DFT results

nitrogen incorporated in place of oxygen in an amorphous In-Ga-O network (In-to-Ga ratio of 3 to 1), at the position of a host O atom formerly bound to In (2.06 Å), In (2.07 Å) and In (2.10 Å)
functional: HISS
remark: a learned potential made the glass; not checked against measurements, and a related check on crystals missed; a single hole may be bound too weakly; one site in one model
transition level below conduction band (+1/0): 0.95 eV
transition level below conduction band (0/-1): -0.13 eV
transition level above valence band (+1/0): 2.24 eV
transition level above valence band (0/-1): 3.32 eV

H at an interstitial site in amorphous In-Ga-Zn oxide (In:Ga:Zn = 5:1:6 at. ratio), N = 162 atoms, sample 5
functional: DFT (r2SCAN)
remark: a learned potential made the glass; not checked against measurements; the RPA puts such levels lower in energy; the trap may ionise in a larger cell
transition level below conduction band (+1/-1, between each charge's most stable site): -0.78 eV

substitutional H on an O site in amorphous indium zinc oxide (In/Zn = 2/1), average, 5 sites, each with 3 In + 1 Zn around it
functional: hybrid DFT (HSE06)
remark: a learned potential made the glass; not checked against measurements; the RPA puts such levels lower in energy; leaves out sites that trap nothing; some of its traps are shallow in r2SCAN, and may ionise in a larger cell
transition level below conduction band (+1/-1): -1.21 eV
transition level below conduction band (+1/-1, after any downhill hop at each charge): -1.25 eV

fluorine-on-oxygen substitutional defect in InGaZnO4 (amorphous, low density, 4.75 g/cm³), O site originally coordinated by Ga (1.86 Å) and three Zn (1.96, 2.00 and 2.07 Å)
functional: HSE06 (relaxed in HSE06)
remark: a learned potential made the glass; not checked against measurements; one site in one model
transition level below conduction band (+1/-1): -0.37 eV

H at an interstitial site in amorphous In-Ga-Zn oxide (In:Ga:Zn = 2:1:2 at. ratio), N = 161 atoms, sample 3
functional: DFT (r2SCAN)
remark: a learned potential made the glass; not checked against measurements; the RPA puts such levels lower in energy; the trap may ionise in a larger cell
transition level below conduction band (+1/-1, between each charge's most stable site): -0.98 eV

N_O defect in a-In-Ga-Zn-O with a cation ratio of In:Ga:Zn = 1:1:4, 4-fold O site, pre-defect distances 1.97/1.97 Å to Zn and 2.08/2.48 Å to In
functional: DD-PBE0
remark: a learned potential made the glass; not checked against measurements, and a related check on crystals missed; a single hole may be bound too weakly; one site in one model
transition level below conduction band (+1/0): 0.95 eV
transition level below conduction band (0/-1): 1.20 eV
transition level above valence band (+1/0): 2.31 eV
transition level above valence band (0/-1): 2.07 eV

Y on N's site in free-standing monolayer h-BN
functional: r2SCAN+rVV10 with spin–orbit coupling
remark: the same atoms are lower as another defect; the conduction band edge is a weakly bound state; its spin or shape changed in this method; such values missed their lab check
transition level below conduction band (+1/0): 3.54 eV

O2_i molecule in a-In-Ga-Zn-O at an In:Ga:Zn atomic ratio of 5:1:3, at a site beside a void where it rests at charge 0 as a triplet O2 molecule, with O bonded to Zn at 2.40 Å, In at 2.62 Å, and O bonded to no metal
functional: HISS
remark: a learned potential made the glass; not checked against measurements, and a related check on crystals missed; one site in one model
transition level below conduction band (0/-2): 0.99 eV
transition level below conduction band (0/-1): 1.03 eV
transition level below conduction band (-1/-2): 0.95 eV